MgCrPaO6 (space group C2); r²SCAN; calculated bandgap energy 0.35 eV
C14H14Br2N4Pb (space group P2/c); r2SCAN+rVV10; calculated bandgap energy 2.18 eV